{"compound": "MgO(100) after 11.4 per nm² O-to-2 F replacements on the bare surface", "system": "recoil ejection of MgF4 from the surface, MgF4 with its shared ligands kicked outward normal to the surface, its Mg bonded to 1 surface F atoms and its F atoms making 7 bonds to surface Mg, Mg 0.45 Å under the uppermost atom, 1.41 nm², 0 K, one run at 23.88 eV recoil", "method": "r²SCAN molecular dynamics", "remark": "the fragment may still share charge with the slab where its flight was stopped", "MgF4 height at 70.64 fs relative to its initial position [angstrom]": 3.55, "MgF4 height at 83.99 fs relative to its initial position [angstrom]": 4.03}